Computed values

Calculations on the reaction Ru(acac)3(g) + 15 SiHCl3(g) → RuSi(s) + 15/2 SiCl4(g) + 13/2 SiCl2(g) + 15/2 C2H2(g) + 7/2 H2(g) + 2 HCl(g) + 6 H2O(g) (acac: acetylacetonate) with rev-vdW-DF2 (remark: this method missed its lab check, putting depositions too far uphill) yield an electronic reaction energy of 26.64 eV, a reaction free energy with each gas at 1 bar (200 °C) of 13.47 eV, a reaction free energy with each gas at 1 bar (300 °C) of 10.95 eV and a reaction free energy with each gas at 1 bar (400 °C) of 8.44 eV.
With B2GP-PLYP-D3(BJ)//ωB97X-D3(BJ), we obtain for gaseous RuI4 (name: ruthenium tetraiodide) an electronic energy of the triplet relative to the singlet of 0.62 eV and an electronic energy of the quintet relative to the singlet of 0.67 eV.
Calculations on surface-bound Mo(C₆H₆)₂(NH₃) on (001)-oriented, Mo/N-terminated beta-phase Mo₂N with rev-vdW-DF2 (remark: this method missed its lab check) yield a formation energy (against Mo(s), CH4(g), NH3(g) and H2(g)) of 9.06 eV.
With DFT (r2SCAN), we obtain for an O atom (bonded to 1 In and 2 Ga at 1.80 to 2.24 Å) in non-crystalline In-Ga oxide of metal composition In:Ga = 1:1 (defect-free, quenched sample 3) (remark: such values missed their lab check; a learned potential made the glass; the sign means little, as η is near 1) a quadrupole coupling C_Q of ¹⁷O of 4.48 MHz and a field-gradient asymmetry η of 0.90.
With r²SCAN on HSE06 geometries, we obtain for Cr in an interstitial position paired with a B substitutional in Si-I (charge 0, spin 5/2, about C3v symmetry, nucleus: Cr with 1 B at 2.25 Å and 9 Si at 2.47 to 2.79 Å, part of the defect and with the most spin) (remark: not checked against measurements) a quadrupole coupling eQVzz/h of ⁵³Cr of 6.40 MHz.
With RPBE on rescaled rev-vdW-DF2 geometries, we obtain for B_Ti in TiSi₂(131) (C54 phase, Si/Ti termination, site depth 4.6 Å) (axes a < b < c, B relaxes off the site) (remark: the same calculation in rev-vdW-DF2 missed its lab check on pure metals; metastable, as the impurity lies lower away from the site) a substitution energy (B taken from gaseous BH3 minus 3/2 H2, Ti returned to solid Ti) of 3.72 eV.
With PBEsol (partly with r²SCAN force constants) + T-matrix and Boltzmann transport, we obtain for a Sb-for-Ga substitution in zinc-blende GaAs (F4̄3m) (charge +1, 1 unpaired electron, no free-carrier scattering, 1e20 defects/cm³) (remark: the same calculation in r2SCAN missed its lab check on dopants that give free carriers; the defect's scattering is probably a little low; leaves out scattering by the defect's spin or reorientation; from a small supercell, whose images affect the defect strongly) a lattice thermal conductivity at 200 K of 25.7 W/(m K), a lattice thermal conductivity at 400 K of 14.6 W/(m K) and a lattice thermal conductivity at 600 K of 10.2 W/(m K).
Calculations on hexagonal NiMoP₂ (P6₃/mmc) (r2SCAN structure) with LAK + Boltzmann transport with a constant relaxation time (remark: the same calculation in r2SCAN missed its lab check on Hall coefficients for a constant mean free path; the mean Hall coefficient's sign depends on the scattering that is assumed) yield an ordinary weak-field Hall coefficient at 295 K (negative if electron-like) (field along a) of 6.32 ×10⁻¹⁰ m³/C, an ordinary weak-field Hall coefficient at 295 K (negative if electron-like) (field along c) of -8.05 ×10⁻¹⁰ m³/C and an ordinary weak-field Hall coefficient at 295 K (negative if electron-like) (averaged over directions) of 1.53 ×10⁻¹⁰ m³/C.
With ωB97M(2)//PBE0-D3(BJ), we obtain for the gas-phase reaction Nb(NtBu)(NEt2)3 + H2O → Nb(NtBu)(NEt2)2(OH) + HNEt2 (remark: not checked against measurements) a reaction enthalpy at 298 K of -47.1 kJ/mol.
With transition-state theory on rev-vdW-DF2//r²SCAN+rVV10 (no better than guessing on published processes), we obtain for the initial uptake of HfI4 after the inhibitor pyridine (100 Pa; a layer with a one-molecule gap in each cell wherever it stays) on bare Cu(111) versus amorphous HfO2 with 6.7 OH per nm² (precursor at 10 Pa) (remark: this method missed its lab check on sticking probabilities; first steps on ideal surfaces, not a film's selectivity; one patch of a glass that a learned potential made; this approach missed its lab check on selectivity; uptake on Cu(111) may be too low; uptake on HfO2 may be too high) a log10 of the uptake rate on Cu(111) over that on HfO2 (150 °C) of 0.0, a log10 of the uptake rate on Cu(111) over that on HfO2 (250 °C) of 0.0 and a log10 of the uptake rate on Cu(111) over that on HfO2 (350 °C) of -0.9.
Calculations on polar orthorhombic ZrO₂ (space group Pca2_1) with 3.12% of the cations replaced by Zn and 3.12% by Mo (stress-free, one quasi-random Zr30ZnMoO64 cell) with hybrid DFT (HSE06) (remark: not checked against measurements) yield a Hill bulk modulus of 169 GPa and a Hill shear modulus of 91 GPa.
With rev-vdW-DF2, we obtain for a 2-atom Pd cluster on α-cristobalite SiO2(101) with 4.9 single silanols per nm² (unreacted with the surface) (remark: the same calculation in r2SCAN+rVV10 missed its lab check) an energy of the heaped or upright form less the flat-lying form of 0.77 eV.
With HISS, we obtain for near-interfacial V_O defect with one N atom added, a-SiO₂ on a-InGaZnO₄, model #2 (0.5 Å into the amorphous SiO2 from interface 2) (remark: one site in one model; includes a wider rearrangement of the stack; not checked against measurements) a binding energy (positive if bound) relative to a free N atom (charge +2 before and after) of 3.26 eV, a binding energy (positive if bound) relative to a free N atom (charge 0 before and after) of 5.18 eV, a binding energy (positive if bound) relative to a free N atom (Fermi level at the VBM of amorphous InGaZnO4) of 5.35 eV, a binding energy (positive if bound) relative to a free N atom (Fermi level at mid-gap of amorphous InGaZnO4) of 3.57 eV and a binding energy (positive if bound) relative to a free N atom (Fermi level at the CBM of amorphous InGaZnO4) of 5.89 eV.
Calculations on tetrakis(dimethylamido)molybdenum adsorbed on amorphous Al2O3 with 7.2 OH per nm² (1.11 nm² cell) with transition-state theory on optB88-vdW//r²SCAN+rVV10 (remark: not checked against measurements; a lower, reacted state exists; a structure isn't fully relaxed; one patch of a glass that a learned potential made; the slab has a lower form) yield a Arrhenius activation energy of molecular desorption (250 °C) of 1.37 eV, a log10 of the rate constant of molecular desorption in s⁻¹ (150 °C) of 5.5, a log10 of the rate constant of molecular desorption in s⁻¹ (250 °C) of 8.7, a log10 of the rate constant of molecular desorption in s⁻¹ (350 °C) of 10.8 and a log10 of the rate constant of molecular desorption in s⁻¹ (450 °C) of 12.3.
With r²SCAN on HSE06 geometries, we obtain for F in an interstitial position paired with a N-for-O substitution in c-In₂O₃ (charge -1, spin 1/2, about C1 symmetry, nucleus: O with 4 In at 2.13 to 2.23 Å, 2.87 Å from the atom with the most spin) (remark: a lower, rearranged state exists; in a test radical the isotropic part was over 25% off the all-electron value) an isotropic ¹⁷O hyperfine coupling a of -10.6 MHz and an axial ¹⁷O hyperfine coupling b (A∥ = a + 2b) of -8.04 MHz.
Calculations on the third transition state in the aqueous oxidation of the Si-Ge bond of SiH2(OH)-GeH3 (a cluster model of SiGe) by peracetic acid (3 further explicit waters, etchant at 1 mol/L, multistep oxidation; at this point: Si-O forms, Ge-O forms, Si-Ge breaks and O-O breaks) with B3LYP-D4/C-PCM yield a Si-Ge distance (bond to the leaving group) of 2.507 Å, a magnitude of the imaginary frequency of 493 cm-1, a Si-O distance (forming bond) of 2.847 Å and an angle between the forming bond and the bond to the leaving group of 104 degrees.